DFT results

double perovskite CoFeLa2O6 (R-3, rhombohedral); HSE06; softest optical mode frequency at q = 0 (negative if unstable) 45.26 cm^-1
BaSrSi (P4_2/mmc, tetragonal); LDA; softest optical mode frequency at q = 0 (negative if unstable) 16.00 cm^-1